DFT results

When Li2AgAuZrS4 (space group I222) is calculated with r2SCAN, the mh* (harmonic average over directions) is 0.795 mₑ.
When TiZr₂Zn₃N₆ (space group P31m, No. 157) is calculated with r2SCAN+D3(BJ)-ATM, the mh* (harmonic average over directions) is 0.496 mₑ, the highest zone-center phonon frequency of the computed cell is 699.5 cm⁻¹ and the mixing energy relative to ZnZrN₂ and ZnTiN₂ in the P3m1 structure is 9.484 meV/atom.
When Zn₃CdTe₂S₂ (space group Amm2, No. 38) is calculated with mTASK, the mh* (harmonic average over directions) is 0.388 mₑ.
When SbAsN₆ (space group R3, No. 146) is calculated with r2SCAN, the mh* (harmonic average over directions) is 0.512 mₑ.
When InSn3C3N (space group Pm) is calculated with r2SCAN, the mh* (harmonic average over directions) is 0.225 mₑ.
We ran PBEsol on CsLiTeO4 (space group F-43m) (remark: doubtful) and found that its mh* (harmonic average over directions) is 2.436 mₑ.
We ran MS-PBEl on Cu₂LiTlBr₄ (space group I222, No. 23) and found that its mh* (harmonic average over directions) is 1.882 mₑ.
We ran r2SCAN on ScBa₂O₃Cl (space group P4/nmm, No. 129) and found that its mh* (harmonic average over directions) is 2.241 mₑ.
When K2GaInO4 (space group P2/m) is calculated with r2SCAN+D3(BJ)-ATM (remark: doubtful), the mh* (harmonic average over directions) is 1.375 mₑ.
We ran r2SCAN+D3(BJ)-ATM on ThCa₂Te₃S (space group Amm2, No. 38) (remark: doubtful) and found that its mh* (harmonic average over directions) is 1.473 mₑ.
We ran LDA on IrCsSe₂ (space group P6₃/mmc, No. 194) and found that its mh* (harmonic average over directions) is 0.654 mₑ.
When BeCd2Hg2Se5 (space group I-4m2) is calculated with r2SCAN, the mh* (harmonic average over directions) is 0.146 mₑ.
We ran r2SCAN on BiInLi₂Cl₆ (space group R3̄, No. 148) and found that its mh* (harmonic average over directions) is 0.755 mₑ.
We ran r2SCAN on ZrGeO₄ (zirconium germanate) (space group C2/m, No. 12) and found that its mh* (harmonic average over directions) is 2.462 mₑ.
When La₈Se₃S₉ (space group Pm, No. 6) is calculated with PBEsol, the mh* (harmonic average over directions) is 0.539 mₑ, the arithmetic mean of the Voigt and Reuss shear moduli is 36.19 GPa, the Hill-averaged Young's modulus is 93.46 GPa, the highest zone-center phonon frequency of the computed cell is 292.7 cm⁻¹, the mixing energy relative to La₂S₃ and La₂Se₃ in the Pnma structure is 3.399 meV/atom and the Poisson's ratio (Voigt–Reuss–Hill average) is 0.291.
When Ag₂SrGeS₂Se₂ (space group C2, No. 5) is calculated with TASK, the mh* (harmonic average over directions) is 0.419 mₑ.
We ran r2SCAN on AgFrS (space group Cmcm, No. 63) and found that its mh* (harmonic average over directions) is 0.551 mₑ.
We ran r2SCAN+rVV10 on Na₃IF₂ (space group P3̄m1, No. 164) (remark: doubtful) and found that its mh* (harmonic average over directions) is 0.539 mₑ.
When Li₂RbAs (space group R3̄m, No. 166) is calculated with MN15-L, the mh* (harmonic average over directions) is 0.447 mₑ.
We ran v2-sregTM on PdHfGe (space group F4̄3m, No. 216) and found that its mh* (harmonic average over directions) is 0.440 mₑ.
We ran HLE16 on ZnMg₃Se₄ (space group P4̄3m, No. 215) and found that its mh* (harmonic average over directions) is 0.688 mₑ.
When Al3PAs2 (space group I-4m2) is calculated with mTASK, the mh* (harmonic average over directions) is 0.339 mₑ.
We ran MS2 on LaNaSe₂ (space group R3̄m, No. 166) and found that its mh* (harmonic average over directions) is 1.229 mₑ.
When PdK₂Se₂ (space group Cmc2₁, No. 36) is calculated with PBEsol (remark: doubtful), the mh* (harmonic average over directions) is 1.503 mₑ.